Calculated properties

r2SCAN meta-GGA run on a-InGaO (In:Ga = 1:2), O vacancy with one H 3.7 Å away (charge 0; as H on metal; the missing O was bonded to 3 Ga; the metals nearest to the vacant site are Ga at 1.8 Å, Ga at 1.9 Å, In at 2.7 Å, Ga at 2.9 Å and Ga at 3.8 Å) (remark: not checked against measurements; a learned potential made the glass; this form is never the stable one in HSE06) finished: root-mean-square width of the entire electron spin resonance spectrum arising from indium, gallium and hydrogen hyperfine interactions = 106.7 mT, RMS field spread σ_B of the whole In, Ga and H EPR hyperfine pattern about its center of gravity (largest single-nucleus contribution excluded) = 19.7 mT, normalized participation ratio of the spin density (~180-atom cell) = 0.033
r2SCAN meta-GGA run on In-Ga-Zn oxide (amorphous, 10:1:1 metal atomic ratio), O vacancy (charge +1; the missing O was bonded to 3 In; nearest metals In at 2.2 Å, In at 2.3 Å, In at 2.8 Å, Zn at 3.6 Å and In at 3.7 Å) (remark: not checked against measurements; a learned potential made the glass; it may ionize in a larger cell; this form is never the stable one in HSE06) finished: root-mean-square width of the entire electron spin resonance spectrum arising from indium, gallium and hydrogen hyperfine interactions = 305.9 mT, RMS field spread σ_B of the whole In, Ga and H EPR hyperfine pattern about its center of gravity (largest single-nucleus contribution excluded) = 97.2 mT, normalized participation ratio of the spin density (~180-atom cell) = 0.062
r2SCAN meta-GGA run on amorphous InGaZnO4 of low density (5.24 g/cm³), O vacancy holding one H (charge 0; as H on metal; the missing O was bonded to 1 In, 1 Ga and 1 Zn; nearest metals In at 1.5 Å, Ga at 1.8 Å, Zn at 2.2 Å, Zn at 3.4 Å and Zn at 3.5 Å) (remark: not checked against measurements; a learned potential made the glass; this form is never the stable one in HSE06) finished: root-mean-square width of the entire electron spin resonance spectrum arising from indium, gallium and hydrogen hyperfine interactions = 97.2 mT, RMS field spread σ_B of the whole In, Ga and H EPR hyperfine pattern about its center of gravity (largest single-nucleus contribution excluded) = 60.6 mT, normalized participation ratio of the spin density (~170-atom cell) = 0.049
HSE06 on r²SCAN geometries run on In-Ga-Zn oxide (amorphous, 1:2:1 metal atomic ratio), O vacancy with two H 2.4 and 2.7 Å away (charge +1; as H2; the missing O was bonded to 1 In, 1 Ga and 1 Zn; the metals nearest to the vacant site are Ga at 2.0 Å, Zn at 2.0 Å, In at 2.9 Å, Ga at 3.1 Å and Ga at 3.2 Å) (remark: not checked against measurements; a learned potential made the glass; this form is never the stable one in HSE06) finished: root-mean-square width of the entire electron spin resonance spectrum arising from indium, gallium and hydrogen hyperfine interactions = 85.0 mT, RMS field spread σ_B of the whole In, Ga and H EPR hyperfine pattern about its center of gravity (largest single-nucleus contribution excluded) = 11.7 mT, normalized participation ratio of the spin density (~170-atom cell) = 0.028